Computed values

film of TiO₂(100) [P4₂/mnm] on AlTaO₄(010) by r²SCAN+rVV10 with HSE06 band edges => valence offset (film less substrate) 0.0985 eV, conduction offset (film less substrate) -1.51 eV